Formula & Space group & System & Theory & Remark & Result \\
\hline
Co3Ni & P-6m2 & +1% biaxial strain in the (0001) plane, other dimensions held & LDA & - & DOS near E$_F$ (about ±0.2 eV) 1.003 states/eV per atom; average Fermi velocity 2.934 10⁵ m/s; spin polarization ratio near the Fermi energy -62.58 %; maximum site-projected spin moment 1.542 Bohr magnetons; strain energy 3.664 meV per atom; half-trace of the in-plane stress tensor (compression negative) 5.588 GPa \\
CoCu$_4$Zr & F$\bar{4}$3m & - & WC & - & DOS near E$_F$ (about ±0.2 eV) 0.823 states/eV per atom; spin polarization ratio near the Fermi energy -33.31 %; maximum site-projected spin moment 0.754 Bohr magnetons \\
Al$_4$GaInN$_2$ & P$\bar{6}$m2 & - & PBEsol & - & DOS near E$_F$ (about ±0.2 eV) 0.190 states/eV per atom \\
Mn$_3$Ni$_4$Pd & Pmm2 & - & HSE06 & not the ground state & DOS near E$_F$ (about ±0.2 eV) 0.314 states/eV per atom; spin polarization ratio near the Fermi energy -28.31 %; maximum site-projected spin moment 3.920 Bohr magnetons \\
BCFeHf & P4/nmm & - & HSE06 & not the ground state & DOS near E$_F$ (about ±0.2 eV) 0.233 states/eV per atom; spin polarization ratio near the Fermi energy 2.13 %; maximum site-projected spin moment 2.103 Bohr magnetons \\
TiSnS2Se2 & Cm & -2.4% uniaxial strain along [010], other dimensions held & r2SCAN+D3(BJ) & - & DOS near E$_F$ (about ±0.2 eV) 0.180 states/eV per atom; strain energy 4.467 meV per atom; tension-positive uniaxial stress -2.746 GPa \\
Si$_2$V & Fm$\bar{3}$m & - & MGGAC & - & DOS near E$_F$ (about ±0.2 eV) 0.773 states/eV per atom; average Fermi velocity 4.833 10⁵ m/s; spin polarization ratio near the Fermi energy 55.39 %; maximum site-projected spin moment 2.049 Bohr magnetons \\
CuGe$_2$ & C2/m & - & HSEsol & - & DOS near E$_F$ (about ±0.2 eV) 0.301 states/eV per atom \\
Ag$_4$ScSn & F$\bar{4}$3m & - & r2SCAN & - & DOS near E$_F$ (about ±0.2 eV) 0.682 states/eV per atom \\
CoNiPt & P3m1 & - & PBEsol & - & DOS near E$_F$ (about ±0.2 eV) 1.110 states/eV per atom; spin polarization ratio near the Fermi energy -65.53 %; maximum site-projected spin moment 1.911 Bohr magnetons \\
Ti & Cccm & - & OFR2 & - & DOS near E$_F$ (about ±0.2 eV) 1.995 states/eV per atom \\
Au$_2$Nb$_3$V & P1 & - & vdW-DF3-opt1 & - & DOS near E$_F$ (about ±0.2 eV) 0.693 states/eV per atom \\